{"formula": "Cd4SSe2Te", "sg": "P4/mmm, tetragonal", "case": "at 3 gigapascals", "xc": "r2SCAN", "density of states within about 0.2 eV of the Fermi level [states/eV per atom]": 0.091}
{"formula": "TaMoCo3Cu", "sg": "R3m, rhombohedral", "xc": "HSE06", "density of states within about 0.2 eV of the Fermi level [states/eV per atom]": 0.505, "spin polarisation near the Fermi level [%]": -21.23, "largest spin moment on one atom [μB]": 2.158}
{"formula": "BaPtGe2", "sg": "R-3m, rhombohedral", "case": "using the BaNiGe2 cell parameters", "xc": "optB88-vdW", "density of states within about 0.2 eV of the Fermi level [states/eV per atom]": 0.413, "mean Fermi velocity [10⁵ m/s]": 6.257}
{"formula": "AgNiIn2", "sg": "P3m1", "xc": "LDA", "density of states within about 0.2 eV of the Fermi level [states/eV per atom]": 0.518}